Computed values

## W2NbTaSe8 (Pmm2), -1.6% biaxial strain in the (010) plane
rev-vdW-DF2 results
density of states within about 0.4 eV of the Fermi level: 0.397 states/eV per atom
energy relative to the unstrained cell: 7.526 meV/atom
mean in-plane stress, positive in tension: -3.493 GPa